First-principles data

Task: estimate the SevenNet-l3i5 (machine-learned potential) result for MnPtNi6 in Fm-3m ([001] axis strained uniaxially by +0.75%).
Answer: average volume per atom 11.6 A^3/atom